compound	symmetry	system	theory	remark	result	experimental value
VNb$_{3}$	Pmma, No. 51	(100) face, film thickness 8.0 Å	r2SCAN meta-GGA	-	work function Φ 3.5 eV	-
Al$_{2}$CdS$_{2}$O$_{2}$	Imma, No. 74	-	DFT-LDA	doubtful: it includes the strain energy of another functional's geometry	CdAl$_{2}$O$_{4}$–CdAl$_{2}$S$_{4}$ mixing energy (Fd$\bar{3}$m endmembers as reference) 203.0 meV per atom	-
calcium fluoride hydride (CaHF)	F$\bar{4}$3m, No. 216	(110) face, film thickness 11.5 Å	DFT (PBE)	-	electron affinity 1.0 eV	-
Bi$_{4}$Pt$_{4}$Gd$_{3}$La	P$\bar{4}$3m, No. 215	-	PW91+U	-	maximum atom-resolved spin moment 6.897 μB	-
ZnSiSb$_{2}$	P3m1, No. 156	-	DFT (PBE)	-	unit cell dimension a 4.318 Å; c-axis lattice parameter 7.093 Å; calculated density 4.886 g/cm^3; average distance from each atom to its closest neighbor 2.617 Å; minimum nearest-neighbour distance 2.582 Å	-
AuLi$_{2}$Mg$_{3}$	P$\bar{3}$m1, No. 164	neutral missing Mg atom (8-fold site), 36-atom cell, chemical potentials of the pure elements	DFT (PBE)	doubtful: it includes the strain energy of another functional's geometry	formation energy E$_{f}$ 1.0 eV	-
YGa2AlN4	P2/m	-	DFT (PBE)	-	K$_{0}$ 163 GPa	-
zinc-blende SiGe	F-43m	(110) surface, 4.0 Å film, hydrogen-capped	DFT (PBE)	-	computed E$_{gap}$ 2.2 eV	Si0.5Ge0.5 (alloy, amorphous): optical gap = 1.45 eV (film, hydrogenated a-Si,Ge:H, about 50 at.% Ge, glow discharge, Tauc plot)
CoNiCuSn	P21/m	-	MACE-MPA-0 (machine-learned potential)	-	shear modulus (VRH average) 49.82 GPa; E$_{Hill}$ 134.2 GPa; ν$_{H}$ 0.346; longitudinal sound velocity v$_{l}$ (polycrystalline) 4.764 km s⁻¹; isotropic aggregate V$_{S}$ 2.309 km s⁻¹; Debye temperature derived from elastic moduli 325.9 K	-
CdAg$_{2}$Li	Fm$\bar{3}$m, No. 225	(110) face, film thickness 7.0 Å	revPBE+D3(BJ)	-	work function Φ 3.8 eV	-
ScCu3In2O6	C2/m	-	DFT (PBEsol)	without LO-TO splitting	highest-frequency Γ mode without LO–TO splitting 665 cm-1	-
ZrTiO2	P321	-	r2SCAN+rVV10	-	density of states within about 0.4 eV of the Fermi energy 0.127 states/eV per atom	-